Computed values

Calculations on the initial uptake of MoF6 with no inhibitor on Ge(100)-(2×1), with one H on each dimer atom versus amorphous Si3N4 with 4.3 NH2 and 4.3 NH per nm² (precursor at 10 Pa) with transition-state theory on r²SCAN+rVV10 (no better than guessing on published processes) (remark: this method missed its lab check on sticking probabilities; first steps on ideal surfaces, not a film's selectivity; one patch of a glass that a learned potential made; the limits are for a further step that takes 1 s or no time; the slab has a lower form; this approach missed its lab check on selectivity; uptake on H-terminated Ge may be too low) yield a lower bound of the common logarithm of the H-terminated Ge to Si3N4 uptake-rate ratio at T = 250 °C of -12.0, a lower bound of the common logarithm of the H-terminated Ge to Si3N4 uptake-rate ratio at T = 400 °C of -9.2, a lower bound of the common logarithm of the H-terminated Ge to Si3N4 uptake-rate ratio at T = 550 °C of -7.2, an upper limit at 250 °C of log10(uptake rate on H-terminated Ge / uptake rate on Si3N4) of -7.5, an upper limit at 400 °C of log10(uptake rate on H-terminated Ge / uptake rate on Si3N4) of -5.7 and an upper limit at 550 °C of log10(uptake rate on H-terminated Ge / uptake rate on Si3N4) of -4.4.